{"formula": "SrNb₈O₁₄", "sg": "Pbam, #55", "xc": "r2SCAN with spin–orbit coupling", "remark": "The undoped crystal's own electrons and holes change the coefficient by 10 μV/K or more up to 10¹⁸ per cm³ at 300 K, up to 10²⁰ at 600 K and up to 10²¹ at 900 K, and the second set's often at heavier doping and lower temperature too. Those values, of which some even have their sign reversed, hang on the gap, and on giving electrons and holes the same relaxation time. r2SCAN usually makes a gap too narrow. HSE06 gives these bands a gap of 0.92 eV", "Seebeck coefficient S (undoped, DOS scattering, 300 K) [μV K⁻¹]": -687, "Seebeck coefficient S (undoped, DOS scattering, 600 K) [μV K⁻¹]": -390, "Seebeck coefficient S (undoped, DOS scattering, 900 K) [μV K⁻¹]": -283}